SCAN gives kesterite CdCu2GeSe4 an energy of formation of -0.36 eV/atom.

MACE-MPA-0 (machine-learned potential) predicts that Ru2NiAl2 [I4mm, #107] has an energy of formation of -0.44 eV/atom.